DFT results

crystal  space group  case  theory  remark  result
α-cristobalite SiO2(101) with 4.9 Si-H per nm²  -  etch step (*O)3SiH + HCl(g) → (*O)3SiCl + H2(g) (HCl replacing H), 1.63 nm² cell  HSE06-D3(BJ)//r2SCAN+rVV10 with a ωB97M-V cluster correction  not checked against measurements  ΔE_ads prior to reaction (< 0 when bound) -0.23 eV; reaction energy from separated reactants to separated products -0.92 eV; ΔE_rxn from isolated reactants to adsorbed products (before desorption) -0.99 eV; energy required to desorb the volatile reaction product 0.08 eV
hexagonal lanthanum oxide  -  vacancy–vacancy complex (VLa–VO), charge -2, spin 1/2, on the O site with 4 La at a mean 2.39 Å, about Cs symmetry, nucleus: La with 7 O at 2.35 to 2.71 Å, 3.95 Å from the atom with the most spin, mean of 2 alike  DD-PBE0 on HSE06 geometries  the isotropic part lacks core polarization  isotropic HFCC for lanthanum-139 12.6 MHz; anisotropic ¹³⁹La hyperfine coupling constant b (A∥ = a + 2b) 0.34 MHz
formation of the Cl⁺ fragment ion from gaseous InCl(NH2)⁺ by neutral loss of In(NH2)  -  -  ωB97M-V//ωB97X-D3(BJ)  not checked against measurements  0 K dissociation energy 7.86 eV
reaction Ru(EtCp)2* + H* → Ru(EtCp)* + EtCpH* on Ru(0001) precovered with 5.0 H per nm²  -  1.59 nm² cell, EtCpH: 1-ethylcyclopentadiene  r2SCAN+rVV10//rev-vdW-DF2  the same calculation in rev-vdW-DF2 missed its lab check on clean surfaces' barriers; the search may have missed a lower arrangement of the layer; the clean surface's value is doubtful; only an estimate, as no saddle converged; the clean surface's cell may differ in width; it binds differently on the clean surface  coverage-induced shift of the transition-state energy from its clean-surface value, both relative to the gas phase 0.58 eV
a-InGaZnO (In:Ga:Zn = 3:1:2)  -  96 O atoms, defect-free, quenched sample 2  DFT-r2SCAN  not checked against measurements; a learned potential made the glass  SD over atoms of the O 1s chemical shift (initial state) 0.32 eV; minimum minus mean O 1s binding energy in the initial-state approximation -0.71 eV; maximum ΔEB(O 1s) (initial-state, relative to the atoms' mean) 1.02 eV
cyclo[C(CH2CH3)(SiI3)CHCHCHCH]* → EtCp* + SiI3* on Si-terminated NiSi2(111)  -  -  harmonic transition-state theory on r2SCAN+rVV10//rev-vdW-DF2  the same calculation in rev-vdW-DF2 missed its lab check on barriers  lg(k_fwd/s⁻¹) at 200 °C 3.0; lg(k_fwd/s⁻¹) at 300 °C 4.9; lg(k_fwd/s⁻¹) at 400 °C 6.3; log10 of the reverse rate coefficient in s⁻¹ per surface site at 300 °C, for unit coverages of the reacting species -7.2; log10 of the reaction probability per gas-surface collision at 300 °C -4.8
clean (010) surface of orthorhombic NiSi (Pnma, b < a and b < c)  -  reaction [C4H9S]* + HfCl4 → Cl* + [C4H9S]HfCl3* at a full inhibitor layer of butanethiol (bound by BuSH → C4H9S* + H*; 4.4 per nm²), 1.13 nm² cell  r2SCAN+rVV10  not checked against measurements; other bonds change too; the slab has a lower form  ΔE_rxn (separated reactants → adsorbed products) -0.90 eV; reaction energy from the separated reactants to the separated products 1.32 eV
beta-Si3N4  P63/m  Si on N's site next to a vacancy of N, on the N site with 3 Si neighbours at a mean 1.73 Å and the N site with 3 Si neighbours at a mean 1.74 Å, net spin 1 μB at charge +1 and 0 μB at charge 0, in a metastable form at charge 0  DFT-HSE06  such barriers missed their lab check, and real ones can be far lower  Eb (Marcus), electron capture, q = +1 2.22 eV; Marcus barrier for hole capture in charge state 0 0.31 eV
aluminum (Al)  Fm-3m  complex of two manganese atoms replacing two aluminum atoms, 108-site supercell, 3.96 Å apart, on lattice sites 3.99 Å apart, sharing 4 host neighbours, parallel moments  PBEsol on rescaled r2SCAN geometries  the same calculation in r2SCAN missed its lab check on indium's pairs in Cu and Ag; takes r2SCAN's k-mesh correction, which is too large for this functional; may not be converged with the k-mesh  binding energy (positive for attraction) 0.001 eV
an N dangling bond (backed by two Si and one Ga) near the interface of Si3N4 on the polar faces of GaN  -  1.3 Å into the amorphous Si3N4 from interface 1, the Ga face, (0001), of GaN against Si3N4, total charge +1, reaction: N-H + H on an anion → bare N + H2  HISS  one path at one site in one model; the bonds that change differ from those named; more than one step, with one saddle converged; a lower spin state wasn't relaxed; no saddle lies above both ends; not checked against measurements  forward reaction barrier 5.92 eV
titanium (Ti)  P6_3/mmc  glide on (0001) with slip vector 1/3[2-1-10]  PBEsol on r2SCAN geometries  not checked against measurements; the true top may lie between two points  γus (normal and lateral relaxation) 403 mJ/m²
dipolar dissociation (DD) channel e⁻ + MgF2 → F⁻ + [MgF]⁺ + e⁻ (gas phase)  -  -  ωB97M-V//ωB97X-D3(BJ)  not checked against measurements  thermodynamic threshold energy at 0 K 10.42 eV
H-terminated Si(100)-(2×1) (one H per dimer atom)  -  band of the antisymmetric C-H stretch of CH3 bonded to C (2 modes per cell) at the reacting site after the step Si-H* + Si(nPr)(OMe)3 → Si-Si(nPr)(OMe)2* + MeOH, 1.2 nm² cell  r2SCAN+rVV10  the product may have lower forms  average length of the stretching bonds 1.094 Å; Cartesian force constant of the bonded pair projected onto the bond axis 29.6 eV/Å²
amorphous HfO2 with 6.7 OH/nm²  -  reaction Hf(NMe2)4 → HfC8H24N4(H)* (in which the surface's O-H bond parts, with what it took from the surface in brackets; Hf(NMe2)4 = tetrakis(dimethylamido)hafnium) at a full inhibitor layer of butylamine (bound by BuNH2 + OH* → C4H10N* + H2O; 4.2 per nm²), less one molecule per cell,, 1.19 nm² cell  r2SCAN+rVV10  not checked against measurements; one patch of a glass that a learned potential made; the top may be a constrained point on the way into the layer  transition-state energy referenced to the reactants at infinite separation -0.20 eV; inhibitor-induced shift in transition-state energy (inhibited minus uninhibited surface, each at its best site) 2.25 eV
pristine (0001) facet of α-phase Al2O3  -  reacted ZnEt2 (split into C2H5Zn (on O) and C2H5 (on Al)), coverage 0.73 per nm²  r2SCAN on r2SCAN+rVV10 geometries  other products may be lower  vacuum-level shift upon adsorption (vs. the adsorbate-free surface) 0.24 eV
Cu4La5P4O4Cl2  I4/mmm  r2SCAN structure  DFT-HSE06  -  a-axis ρ₀λ figure of merit in the constant-mean-free-path approximation 37.9 ×10⁻¹⁶ Ω m²; ρλ along the c axis at constant λ 31900 ×10⁻¹⁶ Ω m²; resistivity-mean free path product ρλ in the constant-λ approximation (from the orientationally averaged conductivity) 56.9 ×10⁻¹⁶ Ω m²
Hf(SiH3)Cl2⁺ formation from gas-phase Hf(SiH3)Cl3 (e⁻ + Hf(SiH3)Cl3 → Hf(SiH3)Cl2⁺ + Cl + 2e⁻)  -  -  r2SCAN-D4//ωB97X-D3(BJ)  not checked against measurements  thermodynamic threshold energy at 0 K 12.78 eV
niobium trialuminide (Al3Nb)  I4/mmm  fluorine displaced off-center from the niobium lattice site, D022 structure  DFT-PBEsol  not checked against measurements  formation energy above that of the most favorable F site, at the Al-rich extreme where the formation energy of a native defect falls to zero 0.00 eV; formation energy above that of the most favorable F site, at the Nb-rich extreme where the formation energy of a native defect falls to zero 0.59 eV; formation energy relative to the most stable F site, at the midpoint of the chemical potential range 0.00 eV
Pca21-phase ZrO2 doped with 6.25% La and 6.25% Y (cation-site basis) and containing 3.12% compensating O vacancies (O-site basis)  -  stress-free, one quasi-random Zr28La2Y2O62 cell  DFT-HSE06  not checked against measurements; the polar phase is strongly distorted  cell length a 5.266 Å; b-axis lattice parameter 5.124 Å; lattice parameter c 5.160 Å
Ag at the Cu(111)/β-Si3N4(0001) coincidence interface  -  one solute atom per 0.50 nm², matched at 9:1 surface cells, rotated by 0°, Si3N4 strained by -0.3% and -0.3%  RPBE  the same calculation in r2SCAN missed its lab check; an idealized interface, with no sites tried inside the Si3N4; the conductor would break within itself first; the fracture surfaces are metastable  change in Griffith work of interfacial separation per solute atom (Rice-Wang, negative if embrittling), solute on the copper fracture surface -0.41 eV
Ru(C2H5)F4 adsorbed on the (100) facet of RuAl with Al as the terminating layer  -  -  optB88-vdW//rev-vdW-DF2  the same calculation in rev-vdW-DF2 missed its lab check  ΔE_form (ref. Ru(s), CH4(g), HF(g), H2(g)) -3.99 eV
boron nitride (BN)  F-43m  Cd substituting for B at an intrinsic stacking fault (ISF) on (111), charge -1  DFT-r2SCAN  -  Bader charge of Cd at the site nearest the fault plane 1.11 e; dNN(Cd), site closest to fault plane 1.933 Å; cadmium Bader net charge away from the fault (bulk-like site) 1.08 e; nearest-neighbor distance of Cd far from the fault 1.938 Å
substitutional Zn impurity at a lattice site 1.4 Å beneath the (100) surface of Mo  -  -  rev-vdW-DF2  this method missed its lab check on pure metals  reaction energy ΔE for host + Zn(s) → Zn-substituted host + Mo(s) 0.93 eV; segregation energy E_seg with respect to the same type of site at a depth of 4.6 Å (negative if this site is favoured) 0.05 eV
amorphous InGaZnO4 (cooled at 3 K/ps)  -  O atom (bonded to 2 In and 1 Zn; 3.05 Å from the defect) at an O vacancy (charge 0; the missing O was bonded to 2 In and 1 Ga; nearest metals Ga at 1.5 Å, In at 1.8 Å, In at 2.4 Å, Zn at 3.2 Å and Zn at 3.2 Å)  DFT-r2SCAN  not checked against measurements; a learned potential made the glass; with the core hole its sign may differ  initial-state ΔBE(O 1s) vs. the O mean in the defect-free film -0.12 eV; initial-state O 1s core-level binding energy shift relative to the same atom in the defect-free structure 0.29 eV
cobalt monosilicide (CoSi)  P2_13  free-standing (100) nanofilm (thickness 0.88 nm), 16 atomic layers, both faces Co/Si-terminated and cut 0.87 Å above the next Co/Si layer, 300 K, current along the more conductive in-plane <100> axis  PBEsol on rescaled r2SCAN geometries  not checked against measurements; functionals differ widely on its moments  width-normalized ballistic conductance 4.72 G₀/nm; ballistic conductance per unit area 0.417 ×10¹⁵ S/m²; area-normalized ballistic conductance relative to bulk 5.51; (σ/τ)/(σ/τ)_bulk at equal constant τ 4.65
iridium oxide (IrO2)  P4_2/mnm  rutile-type structure, in tension along [100], other stresses relaxed  DFT-r2SCAN  run without spin, though a magnetic state lies lower at the highest stress  Cauchy stress at 1% tensile strain 1.08 GPa; Cauchy stress at 2.5% tensile strain 2.79 GPa; Cauchy stress at 5% tensile strain 5.98 GPa; Cauchy stress at 7.5% tensile strain 9.74 GPa; Cauchy stress at 10% tensile strain 14.0 GPa; Cauchy stress at 12.5% tensile strain 19.0 GPa
tetragonal (P42/nmc) HfO2 with Te on 3.12% of the cation sites  -  stress-free, one quasi-random Hf31TeO64 cell  DFT-HSE06  not checked against measurements; the tetragonal cell is distorted, and is tetragonal only on average  calculated bandgap (counting any defect levels) 5.04 eV
OH⁻ formation from In(OH)3 by gas-phase DEA with loss of neutral In(OH)2  -  -  PBE0-D3(BJ)//ωB97X-D3(BJ)  not checked against measurements  thermodynamic threshold energy at 0 K 1.76 eV
a regular As-As bond with added F near the interface of Al2O3 on As-terminated In0.5Ga0.5As(001)  -  1.2 Å into the In0.5Ga0.5As from interface 1, the upper As-terminated (001) face of In0.5Ga0.5As against Al2O3  HISS  one site in one model; one charge is only metastable; the passivant doesn't stay bonded at the defect; includes a wider rearrangement of the stack; the same calculation in HSE06 missed its lab check  thermodynamic charge transition level ε(+1/0) referenced to the In0.5Ga0.5As valence band maximum -0.46 eV
second transition state in the aqueous cleavage of the B-O bond of B(OH)2-OH by H2O2 (keeping its O-O bond)  -  3 further explicit waters, etchant at 1 mol/L, associative path; at this point: H transfer  B3LYP-D4/C-PCM  -  distance between the central B and the leaving O 1.516 Å; magnitude of the imaginary wavenumber 564 cm-1
atomic Cl adsorbate on the TaSi2(10-12) surface with Si termination  -  -  RPBE//rev-vdW-DF2  the same calculation in rev-vdW-DF2 missed its lab check  adsorption energy ΔE_ads (exothermic negative) -3.11 eV; ΔEf [HCl(g)/H2(g) reference] -0.91 eV
layered hexagonal AlN co-doped with 8.33 cat% Mg and 8.33 cat% Si, held flat  -  stress-free, one quasi-random Al40Mg4Si4N48 cell  r2SCAN+rVV10  -  ECN(N) 4.6; average length of bonds to N 1.940 Å